Calculated properties

When the Mo monomer on a monolayer of Zn strained pseudomorphically to Cu(100) is calculated with transition-state theory on PBEsol with r²SCAN+rVV10's prefactor (remark: not checked against measurements; the adatom is metastable, as it's lower once it enters or rearranges the surface; the adatom is partly embedded, or the surface buckles under it; probably depends on the cell's size; the added element's arrangement is assumed; the prefactor is assumed, and may be tenfold off), the site-exchange rate per path with a top-layer atom, 25 °C is 2200 s⁻¹, the site-exchange rate per path with a top-layer atom, 100 °C is 140000 s⁻¹, the site-exchange rate per path with a top-layer atom, 250 °C is 1.6e+07 s⁻¹ and the site-exchange rate per path with a top-layer atom, 400 °C is 2.3e+08 s⁻¹.